Simulation summary

Compound  Theory  Remark  Reaction energy for separately adsorbed reactants and products [eV]
bond scission of adsorbed CH2C(C)CH2 that gives CH2C(C)CH* and H* on molybdenum (111)  RPBE//rev-vdW-DF2  not checked against measurements  -0.27